BiScTeO6 in P-31c was studied in DFT (r2SCAN), where its B0 equals 139 GPa.
Within DFT (r2SCAN), Pa2PbC in P63/mmc is found to have a B0 of 96 GPa.
Cd4Sb3As in P21 was studied in r²SCAN+rVV10, where its B0 equals 52 GPa.
LiNi6RhH10 in Cmmm was studied in DFT (r2SCAN), where its B0 equals 137 GPa.
Within DFT (r2SCAN), Zr10Co9CuSn2Bi8 in P-4 is found to have a B0 of 127 GPa.
Within DFT (r2SCAN), CsK3ZnO3 in Cc is found to have a B0 of 33 GPa.
Within DFT (r2SCAN), Cs6Ni3As2P4 in Cmcm is found to have a B0 of 21 GPa.
Within DFT (r2SCAN), Cu2ZnSiTeS3 in Cm is found to have a B0 of 76 GPa.
Within r²SCAN+rVV10, CsRbCdSiSe4 in C2/c is found to have a B0 of 25 GPa.
Within DFT (r2SCAN), Mg13GeO12 in R-3m is found to have a B0 of 151 GPa.
LaAgO2 in R-3m was studied in DFT (r2SCAN), where its B0 equals 99 GPa.
Experimentally, MoSi2 (tetragonal, I4/mmm) has a bulk modulus of 193.5 GPa (about 96% dense, 6.041 g/cc). MoSi2 in P6222 was studied in DFT (r2SCAN), where its B0 equals 221 GPa.
NaCl-type RaS was studied in DFT (r2SCAN), where its B0 equals 41 GPa.
Within DFT (r2SCAN), NiCu2Zn in I4/mmm is found to have a B0 of 165 GPa.
La4O5 in I4/m was studied in DFT (PBEsol), where its B0 equals 109 GPa.
CdIn5O8 in F-43m was studied in r²SCAN+rVV10, where its B0 equals 151 GPa.
Within DFT (r2SCAN), Sc4ON3 in Pm-3m is found to have a B0 of 211 GPa.
PtCuBe2 in Fm-3m was studied in r²SCAN+rVV10, where its B0 equals 193 GPa.
Within DFT (r2SCAN), UNbO5 in Pbcm is found to have a B0 of 172 GPa.
Within r²SCAN+rVV10, MgGaGeAs3 in Cc is found to have a B0 of 64 GPa.
MnNi4Be3 in P4/mmm was studied in DFT (r2SCAN), where its B0 equals 184 GPa.
ordered Cd0.5Zn0.5GeAs2 in I-4 was studied in r²SCAN+rVV10, where its B0 equals 68 GPa.
Within r²SCAN+rVV10, Hf2As3Se in P4mm is found to have a B0 of 124 GPa.
Within r²SCAN+rVV10, BiRhSe in Pbca is found to have a B0 of 116 GPa.